Computed values

When chlorine interstitial in an amorphous HfO2 capacitor stack with Ru(0001) electrodes (1.8 Å from the electrode's outer plane at interface 1, 10.5×10¹³ per cm²) is calculated with LAK (remark: one site in one model; not checked against measurements), the formation energy at the electrode's Fermi level (against Cl2 molecules) is -1.28 eV.